{"compound": "L10 CuNi", "space_group": "P4/mmm", "system": "uniaxial [100] strain of +2%", "method": "MEAM (force field)", "lowest optical phonon frequency at Γ (imaginary shown as negative) [1/cm]": 186.1}
{"compound": "Ga3PAs2", "space_group": "Imm2", "system": "uniaxial [001] strain of -1.5%", "method": "PBE", "lowest optical phonon frequency at Γ (imaginary shown as negative) [1/cm]": 77.08}
{"compound": "tetragonal scheelite BiVO4", "space_group": "I41/a", "system": "started as I41/a", "method": "PBE", "lowest optical phonon frequency at Γ (imaginary shown as negative) [1/cm]": 56.83}
{"compound": "Hg2SeTe", "space_group": "P3m1", "system": "under uniaxial strain of +3% in the [11-20] direction, other dimensions fixed", "method": "SevenNet-0 (machine-learned potential)", "lowest optical phonon frequency at Γ (imaginary shown as negative) [1/cm]": 17.49}
{"compound": "Cd2ZnTe3", "space_group": "I-4m2", "system": "uniaxial [001] strain of -3%", "method": "PET-OMAD-S+D3(BJ) (machine-learned potential)", "lowest optical phonon frequency at Γ (imaginary shown as negative) [1/cm]": 32.62}
{"compound": "cubic perovskite caesium calcium chloride", "system": "+3% equibiaxial strain in (110), other strain components zero", "method": "PET-MAD-S 1.6+D3(BJ) (machine-learned potential)", "lowest optical phonon frequency at Γ (imaginary shown as negative) [1/cm]": 38.23}
{"compound": "hafnium(IV) sulfide", "system": "two-dimensional crystal, uniaxially strained in-plane by +3%, normal to a shortest lattice vector, remaining dimensions unchanged", "method": "PBE", "lowest optical phonon frequency at Γ (imaginary shown as negative) [1/cm]": 136.5}
{"compound": "CoNi3Ge2Si2", "space_group": "Pmm2", "method": "PET-OMat-S (machine-learned potential)", "remark": "doubtful", "lowest optical phonon frequency at Γ (imaginary shown as negative) [1/cm]": 56.52}
{"compound": "GaZnAlO4", "space_group": "R3m", "method": "PET-MAD-S 1.6 (machine-learned potential)", "lowest optical phonon frequency at Γ (imaginary shown as negative) [1/cm]": 109.6}
{"compound": "Zn5S3Te2", "space_group": "R3m", "method": "PBE", "lowest optical phonon frequency at Γ (imaginary shown as negative) [1/cm]": 32.17}
{"compound": "2H-WS2", "space_group": "P63/mmc", "method": "rVV10", "lowest optical phonon frequency at Γ (imaginary shown as negative) [1/cm]": 23.97}
{"compound": "half-Heusler ScNiSb", "method": "LDA", "lowest optical phonon frequency at Γ (imaginary shown as negative) [1/cm]": 211.8}